Task: estimate the optB88-vdW result for BaPdGa₃ in I4mm (remark: doubtful: it includes the strain energy of another functional's geometry).
Answer: formation enthalpy -0.59 eV/atom

Q: What does r2SCAN give for Sr₂Pd in Fm3̄m?
A: The formation enthalpy is -0.43 eV/atom.

Q: What does r2SCAN give for Be₂HgZnTe₄ in Pmm2?
A: The formation enthalpy is -0.38 eV/atom.

Task: estimate the LDA result for Sn₄SSe₃ in Pmmm (remark: doubtful: it includes the strain energy of another functional's geometry).
Answer: formation enthalpy -0.40 eV/atom